Computed values

At the DFT-HSE06 level, the (110) Sc₅Ag₄Al surface in P4/mmm, #123 (9.6 Å film) shows an average DOS within approximately ±0.2 eV of the Fermi level of 0.671 states/eV per atom.

At the AM05 level, a (10-11)-oriented slab of Co₂PdNi₂ (about 9 Å thick (on the ordered crystal's own axes), with Ru for the outermost Pd) shows an average DOS within approximately ±0.2 eV of the Fermi level of 1.344 states/eV per atom, a spin polarisation near the Fermi level of -57.95 % and a highest spin moment of any atom of 1.911 Bohr magnetons.

According to DFT-PBEsol, Y₂Ni₂Cu₃ in C2/m, #12 has an average DOS within approximately ±0.2 eV of the Fermi level of 0.574 states/eV per atom, a G_VRH of 37.41 GPa, a Hill-averaged Young's modulus of 100.7 GPa, a Poisson's ratio (Voigt–Reuss–Hill average) of 0.346, an isotropic aggregate V_P of 4.657 km/s and a transverse elastic wave velocity in the polycrystal of 2.257 km/s.

According to HISS, the (100) Hf₈Sn surface in I4/mmm, #139 (9.5 Å film) (remark: doubtful) has an average DOS within approximately ±0.2 eV of the Fermi level of 0.760 states/eV per atom.

At the DFT-HSE06 level, CoNiCu₃ in R3m, #160 shows an average DOS within approximately ±0.2 eV of the Fermi level of 0.259 states/eV per atom, a spin polarisation near the Fermi level of -18.60 % and a highest spin moment of any atom of 2.113 Bohr magnetons.

According to DFT-r2SCAN, the (001) SrNi₂In₂ surface in C2/m, #12 (9.6 Å film) (remark: doubtful) has an average DOS within approximately ±0.2 eV of the Fermi level of 0.753 states/eV per atom.

At the vdW-DF-cx level, the (100) surface of TiIrAl2 in I-4m2 (11.7 Å film) shows an average DOS within approximately ±0.2 eV of the Fermi level of 0.519 states/eV per atom.

At the r2SCAN+SOC level, the (001) La₂Au₄Ag₃ surface in Fmmm, #69 (21.7 Å film) shows an average DOS within approximately ±0.2 eV of the Fermi level of 0.498 states/eV per atom.

According to DFT-PBEsol, the (100) surface of SnZn2Sb2 in I4cm (8.3 Å film) has an average DOS within approximately ±0.2 eV of the Fermi level of 0.319 states/eV per atom.

At the DFT-HSE06 level, a (110)-oriented slab of Pd₈Te (about 12 Å thick) shows an average DOS within approximately ±0.2 eV of the Fermi level of 0.678 states/eV per atom.

According to DFT-PBEsol, the (100) BaCoSi₂ surface in Pmmn, #59 (7.7 Å film) has an average DOS within approximately ±0.2 eV of the Fermi level of 0.882 states/eV per atom.

According to DFT-PBEsol, Ba₅Sr₄Mg in P4/mmm, #123 has an average DOS within approximately ±0.2 eV of the Fermi level of 1.458 states/eV per atom, a G_VRH of 5.68 GPa, a Hill-averaged Young's modulus of 14.57 GPa, an elastic constant C11 of 21.41 GPa, an elastic constant C12 of 2.91 GPa and an elastic constant C13 of 10.33 GPa.

At the AM05 level, the (100) MoFePtNi surface in I-4m2, #119 (7.2 Å film) shows an average DOS within approximately ±0.2 eV of the Fermi level of 1.087 states/eV per atom, a spin polarisation near the Fermi level of -15.20 % and a highest spin moment of any atom of 2.821 Bohr magnetons.

According to DFT (LDA), IrRhZnSn in F-43m has an average DOS within approximately ±0.2 eV of the Fermi level of 0.559 states/eV per atom and a mean Fermi speed of 3.971 10⁵ m/s.

According to r2SCAN+D3(BJ), the (10-10) ZrTa₂ surface in P6₃/mmc, #194 (4.8 Å film) has an average DOS within approximately ±0.2 eV of the Fermi level of 1.190 states/eV per atom.

According to DFT-HSE06, the (001) surface of AgCu3 in Imma (14.8 Å film) (remark: doubtful) has an average DOS within approximately ±0.2 eV of the Fermi level of 0.222 states/eV per atom.

According to DFT-HSE06, the (100) surface of Ca2Au2Zn in P4/mbm (7.3 Å film) (remark: doubtful) has an average DOS within approximately ±0.2 eV of the Fermi level of 0.453 states/eV per atom.

At the DFT-HSE06 level, the (0001) surface of CoNi in R-3m (8.0 Å film) (remark: doubtful: the run may have ended in a false, metastable or unconverged electronic or spin state) shows an average DOS within approximately ±0.2 eV of the Fermi level of 0.214 states/eV per atom, a spin polarisation near the Fermi level of 1.95 % and a highest spin moment of any atom of 2.128 Bohr magnetons.

According to DFT-r2SCAN, the (100) LaFeSi₂ surface in Cmcm, #63 (8.2 Å film) has an average DOS within approximately ±0.2 eV of the Fermi level of 0.521 states/eV per atom, a spin polarisation near the Fermi level of -6.39 % and a highest spin moment of any atom of 2.603 Bohr magnetons.

According to DFT-PBEsol, the (110) La₄RuAu surface in C2/c, #15 (13.9 Å film) has an average DOS within approximately ±0.2 eV of the Fermi level of 1.078 states/eV per atom.

According to DFT (LDA), the (100) SrCo₂Ga₂ surface in I4/mmm, #139 (8.3 Å film) (remark: doubtful) has an average DOS within approximately ±0.2 eV of the Fermi level of 1.192 states/eV per atom and a spin polarisation near the Fermi level of -35.48 %.

According to DFT-HSE06, the (11-20) CaPtAl₂ surface in R3m, #160 (6.5 Å film) has an average DOS within approximately ±0.2 eV of the Fermi level of 0.499 states/eV per atom.

According to DFT-HSE06, a (11-20)-oriented slab of La₄N₂O (about 9 Å thick (on the ordered crystal's own axes), with Gd for the outermost La) has an average DOS within approximately ±0.2 eV of the Fermi level of 0.320 states/eV per atom, a spin polarisation near the Fermi level of 20.56 % and a highest spin moment of any atom of 7.003 Bohr magnetons.

At the DFT (LDA) level, Pt₂NiCu₃ in C2/m, #12 shows an average DOS within approximately ±0.2 eV of the Fermi level of 0.596 states/eV per atom.